amorphous oxide with a metal composition of In:Ga:Zn = 2:1:1, O atom (bonded to 1 In and 2 Ga; 2.72 Å from the defect) at an O vacancy with one H 3.4 Å away (charge -1; as H on metal; the missing O was bonded to 3 In and 1 Zn; the metals nearest to the vacant site are Ga at 1.6 Å, In at 1.7 Å, In at 2.4 Å, Zn at 3.0 Å and In at 3.6 Å); r2SCAN (remark: not checked against measurements; a learned potential made the glass; metals trap two of the electrons, and in HSE06 such forms are almost never as stable as charge +1; without the cell's charged background, about 0.2 eV higher per unit of positive charge; with the core hole its sign may differ); initial-state O 1s binding-energy shift (relative to its element's mean in the defect-free film): -0.08 eV; initial-state O 1s binding-energy shift (relative to the same atom without the defect): 0.03 eV
aqueous species Hf(OH)F$_2$–OHf(OH)$_3$, before any attack on the bond shown by the dash; B3LYP-D4/C-PCM; Hf-O distance (bond to the leaving group): 1.943 Å
Co (P63/mmc), He trapped at a vacancy, ferromagnetic, He next to 12 Co, including the vacancy's formation, He taken from He gas; PBEsol on rescaled RPBE geometries (remark: not checked against measurements); solution energy (without zero-point energy): 4.28 eV; solution energy (with zero-point energy from RPBE): 4.35 eV
S transport along the (11-24)/[1-100] symmetric tilt grain boundary in hexagonal close-packed Ru; PBEsol (remark: the same calculation in r2SCAN missed its lab check); segregation energy from its most stable site in bulk Ru (negative if bound): -2.52 eV
a free-standing (110) film of 2 cation layers cut from α-PbO2-type (Pbcn) SnO2, indexed on a 4.7 × 5.7 × 5.2 Å cell, bare; r2SCAN+rVV10 (remark: not checked against measurements); effective coordination number in cation layer 1 (counted from the surface, mean of both faces): 5.4
wurtzite AlN with Mg on 16.7% of the cation sites and Si on 16.7% of the cation sites, (0001) film at -3% biaxial strain, one quasi-random Al32Mg8Si8N48 cell, uniform polarization reversal through the layered hexagonal structure; r2SCAN+rVV10 (remark: not checked against measurements); switching barrier: 646.4 meV per formula unit; energy of the reversed state relative to the start, with the dopants left in place: 0.6 meV per formula unit; spontaneous polarization (half the charge switched along c): 149.2 μC/cm²
surface-hydroxylated m-HfO$_2$(-111) (2.3 OH_t and 2.3 OH_br per nm²), Cl atom (in Cl4W; bonded to W, and to Hf of the surface; Cl-W 2.64 Å, Cl-surface Hf 2.59 Å) of the adsorbed product of the step O-H* + WCl5 → O-WCl4* + HCl, coverage 0.76 per nm²; r2SCAN on r2SCAN+rVV10 geometries (remark: the product may have lower forms); Bader charge of Cl (ground state): -0.66 e; Bader charge of Cl (with the core hole, counting its charge): 0.03 e; adsorbate's gain of Bader electrons with the core hole (which overstates the charge transfer): 0.27
[Bi(NH$_2$OH)$_2$(H$_2$O)$_6$]³⁺ complex in water, distorted dodecahedral, singlet, ligand bound by 2 O on N, protonated at amine N ×2; ligand, in any protonation state: hydroxylamine; ωB97M-V/SMD//B3LYP-D4 with no outer waters; HOMO energy: -10.692 eV; LUMO energy (may be a diffuse state): 0.342 eV; continuum solvation energy: -1705.9 kJ/mol; dipole moment (about the center of mass): 6.35 D